Calculations on a neutral O vacancy (site 3 of 8) in ScAlNb2O8 (space group Cm) (36-atom cell, from the pure elements) with HSE yield a defect formation energy of 6.0 eV.
With r²SCAN, we obtain for Al2TeSe4 (space group I4/m, No. 87) a hole mass (harmonic mean over directions) of 0.951 m_e, a shear modulus (Hill average) of 21.46 GPa, a Young's modulus (Hill average) of 48.38 GPa, an elastic constant C11 of 47.67 GPa, an elastic constant C12 of -8.03 GPa and an elastic constant C13 of 12.61 GPa.
With GGA-PBEsol, we obtain for the (001) surface of Ir2O2F3 (space group C2/c) (13.6 Å film) a surface energy of 1.4 J/m2.
With HSE, we obtain for the (10-10) surface of Ru3CuAl2 (space group P-3m1) (10.9 Å film) a calculated band gap of 0.0 eV.